Within PBEsol, the band of the O-H stretch of weakly hydrogen-bonded OH bonded to Si (2 modes per cell) at the reacting site before the step O-HfCl3* + MeNH2 → O-HfCl2(NHMe)* + HCl (earlier: HfCl4 binds at O-H and loses Cl as HCl) on α-cristobalite SiO2(101) with 4.9 single silanols per nm² (1.6 nm² cell) (remark: not checked against measurements; rough, from few k-points) is found to have an in-plane infrared intensity I_x + I_y per cell of 640 km/mol.